DFT results

crystal; space group; system; functional; remark; result; experimental value
Ba3BN3; P2_12_12_1; -; r²SCAN; -; magnetic moment 0.00 Bohr magnetons per atom; -
HgPdAs; I4/mmm; (116) face; GGA-PBEsol; -; WF 4.50 eV; -
LiGe; I4_1/amd; (118) face; r²SCAN; -; surface energy 0.55 J/m²; -
Os3ReBaSi4; Cm; -; BEEF-vdW; -; ΔEf -0.30 eV atom⁻¹; -
Ag4Cs7; C2/m; -; GGA-PBEsol; -; V/N 75.2 Å^3/atom; -
Y4Si12O5; P-3m1; -; r²SCAN; -; "elastic shear modulus 64 GPa; Young's modulus E 161 GPa"; -
ordered CsW1.5Mo1.5Te3; P-6; temperature: 300; r2SCAN+rVV10; -; "lattice thermal conductivity along the most conductive direction at room temperature (BTE, r2SCAN) 5.16 W m⁻¹ K⁻¹; average LTC at room temperature excluding isotope scattering, from r2SCAN Boltzmann transport calculations 2.15 W m⁻¹ K⁻¹; fractional four-phonon contribution to the inverse lifetime of heat-carrying phonons at room temperature from Boltzmann transport theory at the r2SCAN level 5.7 %; Λ at κ_cum/κL = 0.5 (r2SCAN phonon BTE, 300 K) 29.6 nm; κph,a (300 K, r2SCAN BTE) 0.58 W m⁻¹ K⁻¹; lattice thermal cond. κ_latt ∥ b (T = 300 K, r2SCAN, Boltzmann eq.) 0.58 W m⁻¹ K⁻¹"; -
OsNiTa; Pnma; -; r²SCAN; -; ΔEf -0.27 eV atom⁻¹; -
ScV3B8; P6/mmm; -; r²SCAN; -; room-temperature resistivity 12.2 uOhm cm; -
merenskyite (PdTe2); -; -; r2SCAN+rVV10; -; ΔEf -0.35 eV atom⁻¹; formation enthalpy -0.2617 eV/atom (298.15 K, solution calorimetry)
AlGaRu; Fdd2; (010) face; r²SCAN; -; WF 4.49 eV; -
In3TaO6; P312; -; TASK; -; calculated TASK lowest direct band gap minus fundamental band gap 0.00 eV; -
V3AlO6F2; C2/m; -; r2SCAN+U; -; ΔEf -2.85 eV atom⁻¹; -
beta-cristobalite-type GeO2; I-42d; -; HSE; -; "calculated minimum direct band gap 5.99 eV; calculated SOC-corrected band gap 5.80 eV; ρ_calc 3.50 g/cm^3; energy above the convex hull of competing phases 10 meV per atom"; "GeO2 (amorphous): optical gap 5.6 eV (absorption edge, fused glass); GeO2 (phase not stated): density 4.28 g/cm³; GeO2 (rutile, P42/mnm): band gap 4.68 eV"
Cs4Hf3O9; P-1; -; r²SCAN; -; K0 43 GPa; -
ordered K2SnSbBr0.5Cl0.5; R3m; (0001) face; r2SCAN+rVV10; -; surface energy 0.47 J/m²; -
Zn3CuLuCaAs4; P3m1; -; HSE; -; calculated minimum direct band gap 0.91 eV; -
ScAuO2; R-3m; temperature: 300; Boltzmann equation in r2SCAN; -; "directionally averaged lattice thermal conductivity κL at room temperature from the r2SCAN phonon BTE 17.48 W m⁻¹ K⁻¹; minimum over directions of the r2SCAN lattice thermal conductivity (LTC) at room temperature 15.5 W m⁻¹ K⁻¹; r2SCAN Boltzmann-transport lattice thermal conductivity anisotropy (highest/lowest direction) at room temperature 1.39; mean fractional phonon linewidth at room temperature from r²SCAN Boltzmann transport calculations 1.62 %; r2SCAN BTE coherent share of κ_lat at room temperature 0.82 %"; -
Sn3TiO8; Cmmm; -; r²SCAN; without LO-TO splitting; top zone-centre optical mode 772 cm^-1; -
MoNbO4; P-42_1m; -; HSE; -; magnetic moment 0.00 Bohr magnetons per atom; -
V6W3Zn; R-3m; -; a learned potential, on a structure that the potential relaxed and DFT didn't; -; "volume after relaxation with a machine-learning interatomic potential instead of DFT 14.35 Å^3/atom; ΔEf with both energy and relaxation from an ML potential instead of DFT 0.010 eV atom⁻¹; MLIP energy above competing phases (MLIP-relaxed structure, no DFT relaxation) 71 meV per atom"; -
Cu2Se; P42_12; -; r2SCAN+rVV10; -; magnetic moment 0.00 Bohr magnetons per atom; -
V2Cu3Ag3Te8; R3m; -; r²SCAN; -; K0 26 GPa; -
MgAg2Te2; P-3m1; -; HSE; -; "minimum vertical separation between the two lowest conduction bands near the CBM (HSE06, up to 5 eV) 1.85 eV; HSE06 DOS effective mass m*d (electron or hole, whichever is larger) 1.70 m0"; -